Simulation summary

Crystal	Space group	Method	B0 [GPa]
ordered Si0.5Ge0.5O2	I-4	vdW-DF2	30